DFT results

* CH3C(CH)OH* → CH3C(CH)O* + H* on Co/Si-terminated CoSi2(110): optB88-vdW//rev-vdW-DF2 (remark: not checked against measurements) ΔrE for separately adsorbed species -0.69 eV
* dissociation of adsorbed CH3C into adsorbed CH3 and adsorbed carbon on the Ni/Si-terminated NiSi(010) surface (axis setting b < a < c): RPBE//rev-vdW-DF2 (remark: not checked against measurements) ΔrE for separately adsorbed species 0.22 eV
* ScF3(100), fivefold site, ligand transfer F* + AlCl(CH3)2 → CH3* + AlFCl(CH3), which hands CH3 to a top Sc atom (originally bonded to 5 F; already with 1 CH3 in place of as many F), 1.62 nm² cell: r2SCAN+rVV10 (remark: not checked against measurements; other bonds change too) E(adsorbed products) − E(separated reactants) -0.50 eV
* reaction Ti(CH3)(NH3)Cp2* → Ti(CH3)Cp2* + NH3* on N/Ti-terminated TiN(100): RPBE//rev-vdW-DF2 (remark: this method puts whole depositions too far uphill) ΔrE for separately adsorbed species 0.40 eV